Computed values

Calculations on Zr5In4Ga (space group P4/mmm) with r²SCAN yield an unscreened free-carrier plasma energy ħω_p of 4.49 eV, a lowest of the three principal unscreened plasma energies of 2.44 eV, a position of the lowest plasmon resonance of 14.50 eV, a solar energy absorption of an opaque layer of 46 %, a VLT (10 nm film) of 29 % and a spectral width of the hyperbolic regime of 0.00 eV.
With r²SCAN, we obtain for Ni3Cu (space group Cmmm) an unscreened free-carrier plasma energy ħω_p of 6.91 eV, a lowest of the three principal unscreened plasma energies of 6.29 eV, a position of the lowest plasmon resonance of 4.91 eV, a transparency bandwidth above the plasmon resonance of 0.00 eV, a LSPR quality factor −ε′/ε″ (λ = 633 nm) of 0.69 and a solar energy absorption of an opaque layer of 27 %.
With r²SCAN, we obtain for Au2Sb (space group Cmcm) an unscreened free-carrier plasma energy ħω_p of 6.82 eV, a lowest of the three principal unscreened plasma energies of 6.33 eV, a position of the lowest plasmon resonance of 12.14 eV, a LSPR quality factor −ε′/ε″ (λ = 633 nm) of 1.0, a solar energy absorption of an opaque layer of 24 % and a VLT (10 nm film) of 22 %.
Calculations on Nb4MoIr5 (space group P4/mmm) with r²SCAN yield an unscreened free-carrier plasma energy ħω_p of 7.43 eV, a lowest of the three principal unscreened plasma energies of 6.68 eV, a position of the lowest plasmon resonance of 13.40 eV, a solar energy absorption of an opaque layer of 36 %, a VLT (10 nm film) of 13 % and a spectral width of the hyperbolic regime of 0.00 eV.
With r²SCAN, we obtain for PtAgSb (space group F-43m) an unscreened free-carrier plasma energy ħω_p of 6.82 eV, a position of the lowest plasmon resonance of 13.10 eV, a LSPR quality factor −ε′/ε″ (λ = 633 nm) of 1.8, a solar energy absorption of an opaque layer of 32 %, a VLT (10 nm film) of 62 % and an average interband ε₂ between 800 and 2500 nm of 24.
Calculations on VMnCoRu (space group F-43m) with r²SCAN yield an unscreened free-carrier plasma energy ħω_p of 2.50 eV, a position of the lowest plasmon resonance of 9.86 eV, a solar energy absorption of an opaque layer of 37 %, a VLT (10 nm film) of 7 % and an average interband ε₂ between 800 and 2500 nm of 44.
Calculations on AgAu5 (space group P4/mmm) with r²SCAN yield an unscreened free-carrier plasma energy ħω_p of 8.70 eV, a lowest of the three principal unscreened plasma energies of 8.02 eV, a LSPR quality factor −ε′/ε″ (λ = 633 nm) of 8.3, a solar energy absorption of an opaque layer of 19 %, a VLT (10 nm film) of 64 % and a spectral width of the hyperbolic regime of 0.00 eV.
With r²SCAN, we obtain for Sc2Ni2Zn3 (space group C2/m) an unscreened free-carrier plasma energy ħω_p of 4.23 eV, a lowest of the three principal unscreened plasma energies of 3.37 eV, a position of the lowest plasmon resonance of 13.70 eV, a LSPR quality factor −ε′/ε″ (λ = 633 nm) of 0.20, a solar energy absorption of an opaque layer of 38 % and a VLT (10 nm film) of 29 %.
Calculations on TiCoRuZn (space group F-43m) with r²SCAN yield an unscreened free-carrier plasma energy ħω_p of 3.23 eV, a position of the lowest plasmon resonance of 15.33 eV, a solar energy absorption of an opaque layer of 42 %, a VLT (10 nm film) of 18 % and an average interband ε₂ between 800 and 2500 nm of 41.
Calculations on Y2TiIr4Si3 (space group P-4m2) with r²SCAN yield an unscreened free-carrier plasma energy ħω_p of 2.98 eV, a lowest of the three principal unscreened plasma energies of 2.09 eV, a position of the lowest plasmon resonance of 19.07 eV, a solar energy absorption of an opaque layer of 51 %, a VLT (10 nm film) of 28 % and a spectral width of the hyperbolic regime of 0.00 eV.
With r²SCAN, we obtain for Ca2Ir2Al3 (space group C2/m) an unscreened free-carrier plasma energy ħω_p of 3.57 eV, a lowest of the three principal unscreened plasma energies of 2.36 eV, a position of the lowest plasmon resonance of 15.24 eV, a LSPR quality factor −ε′/ε″ (λ = 633 nm) of 0.39, a solar energy absorption of an opaque layer of 44 % and a VLT (10 nm film) of 39 %.
Calculations on ZrNi2Ir (space group P4/mmm) with r²SCAN yield an unscreened free-carrier plasma energy ħω_p of 4.18 eV, a lowest of the three principal unscreened plasma energies of 3.94 eV, a position of the lowest plasmon resonance of 8.49 eV, a solar energy absorption of an opaque layer of 41 %, a VLT (10 nm film) of 10 % and a spectral width of the hyperbolic regime of 0.00 eV.
Calculations on Sc3RhGa3Si2 (space group P-62m) with r²SCAN yield an unscreened free-carrier plasma energy ħω_p of 2.87 eV, a lowest of the three principal unscreened plasma energies of 2.82 eV, a position of the lowest plasmon resonance of 15.50 eV, a solar energy absorption of an opaque layer of 50 %, a VLT (10 nm film) of 23 % and a spectral width of the hyperbolic regime of 0.00 eV.
With r²SCAN, we obtain for YbAgSi (space group P-62m) an unscreened free-carrier plasma energy ħω_p of 2.89 eV, a lowest of the three principal unscreened plasma energies of 2.61 eV, a position of the lowest plasmon resonance of 15.31 eV, a solar energy absorption of an opaque layer of 51 %, a VLT (10 nm film) of 32 % and a spectral width of the hyperbolic regime of 0.00 eV.
With r²SCAN, we obtain for Sr4Pd3Sn (space group Pmm2) an unscreened free-carrier plasma energy ħω_p of 2.81 eV, a lowest of the three principal unscreened plasma energies of 1.56 eV, a position of the lowest plasmon resonance of 6.68 eV, a solar energy absorption of an opaque layer of 50 %, a VLT (10 nm film) of 40 % and a spectral width of the hyperbolic regime of 0.00 eV.
With r²SCAN, we obtain for Sr4AgIn3 (space group P4/mmm) an unscreened free-carrier plasma energy ħω_p of 4.72 eV, a lowest of the three principal unscreened plasma energies of 3.97 eV, a position of the lowest plasmon resonance of 9.96 eV, a LSPR quality factor −ε′/ε″ (λ = 633 nm) of 0.85, a solar energy absorption of an opaque layer of 34 % and a VLT (10 nm film) of 43 %.
Calculations on ScMg4Zn7 (space group P3m1) with r²SCAN yield an unscreened free-carrier plasma energy ħω_p of 4.19 eV, a lowest of the three principal unscreened plasma energies of 3.93 eV, a position of the lowest plasmon resonance of 12.30 eV, a LSPR quality factor −ε′/ε″ (λ = 633 nm) of 0.53, a solar energy absorption of an opaque layer of 27 % and a VLT (10 nm film) of 13 %.
Calculations on Ti4ZnInO2 (space group P-6m2) with r²SCAN yield an unscreened free-carrier plasma energy ħω_p of 2.80 eV, a lowest of the three principal unscreened plasma energies of 2.70 eV, a position of the lowest plasmon resonance of 14.30 eV, a LSPR quality factor −ε′/ε″ (λ = 633 nm) of 0.07, a solar energy absorption of an opaque layer of 41 % and a VLT (10 nm film) of 23 %.
With r²SCAN, we obtain for ErIr2Si2 (space group I4/mmm) an unscreened free-carrier plasma energy ħω_p of 4.54 eV, a lowest of the three principal unscreened plasma energies of 3.94 eV, a position of the lowest plasmon resonance of 18.51 eV, a solar energy absorption of an opaque layer of 47 %, a VLT (10 nm film) of 32 % and a spectral width of the hyperbolic regime of 0.00 eV.
Calculations on TiCu9 (space group C2/m) with r²SCAN yield an unscreened free-carrier plasma energy ħω_p of 4.09 eV, a lowest of the three principal unscreened plasma energies of 3.32 eV, a position of the lowest plasmon resonance of 11.23 eV, a LSPR quality factor −ε′/ε″ (λ = 633 nm) of 0.22, a solar energy absorption of an opaque layer of 35 % and a VLT (10 nm film) of 16 %.
With r²SCAN, we obtain for Sr2Rh4Bi3 (space group Cmce) an unscreened free-carrier plasma energy ħω_p of 2.76 eV, a lowest of the three principal unscreened plasma energies of 2.43 eV, a position of the lowest plasmon resonance of 13.12 eV, a LSPR quality factor −ε′/ε″ (λ = 633 nm) of 0.20, a solar energy absorption of an opaque layer of 43 % and a VLT (10 nm film) of 35 %.
Calculations on Pd7Sn3 (space group C2/m) with r²SCAN yield an unscreened free-carrier plasma energy ħω_p of 4.86 eV, a lowest of the three principal unscreened plasma energies of 4.12 eV, a LSPR quality factor −ε′/ε″ (λ = 633 nm) of 0.37, a solar energy absorption of an opaque layer of 38 %, a VLT (10 nm film) of 27 % and a spectral width of the hyperbolic regime of 0.00 eV.
Calculations on PtCuZn6 (space group R-3m) with r²SCAN yield an unscreened free-carrier plasma energy ħω_p of 8.46 eV, a lowest of the three principal unscreened plasma energies of 8.12 eV, a position of the lowest plasmon resonance of 13.25 eV, a LSPR quality factor −ε′/ε″ (λ = 633 nm) of 0.43, a solar energy absorption of an opaque layer of 26 % and a VLT (10 nm film) of 22 %.
With r²SCAN, we obtain for MgRh3Ga2 (space group P-3m1) an unscreened free-carrier plasma energy ħω_p of 4.74 eV, a lowest of the three principal unscreened plasma energies of 3.74 eV, a position of the lowest plasmon resonance of 18.88 eV, a solar energy absorption of an opaque layer of 45 %, a VLT (10 nm film) of 27 % and a spectral width of the hyperbolic regime of 0.00 eV.